Calculated properties

Ni4AgGa [Cmmm]
functional: MACE-MPA-0 (machine-learned potential)
volume per atom: 12.5 A^3/atom

MoSiC2 [R3m]
functional: PBEsol
average DOS within approximately ±0.4 eV of the Fermi level: 0.425 states/eV per atom

Hf3RhCo2Al3 [P-62m, #189]
functional: MACE-MPA-0 (machine-learned potential)
G_H: 52.94 GPa
Hill Young's modulus E_H: 142.8 GPa
elastic constant C11: 233.2 GPa
elastic constant C12: 116.4 GPa
elastic constant C13: 144.2 GPa
elastic constant C33: 162.2 GPa

Ba3Sc4O9 [R-3], -3% biaxial strain in the (0001) plane, other dimensions held
functional: PBEsol
calculated direct gap E_g,dir: 3.663 eV